Computed values

Formula & Functional & Remark & Common logarithm of the pseudo-unimolecular rate constant in s⁻¹ at 200 °C with the co-reactant at 100 Pa & Common logarithm of the pseudo-unimolecular rate constant in s⁻¹ at 300 °C with the co-reactant at 100 Pa & Common logarithm of the pseudo-unimolecular rate constant in s⁻¹ at 400 °C with the co-reactant at 100 Pa \\
\hline
gas-phase reaction SeI2 + NH3 → SeI(NH2) + HI & transition-state theory on CCSD(T)//PBE0-D3(BJ) & not checked against measurements; the barrier from the reactants' complex may be much higher & -5.4 & -4.1 & -3.1 \\
gas-phase reaction GaI3 + HF → GaFI2 + HI & transition-state theory on ωB97M-V//PBE0-D3(BJ) & not checked against measurements; the saddle lies below the separated products; the barrier from the reactants' complex may be much higher & -0.7 & 0.0 & 0.5 \\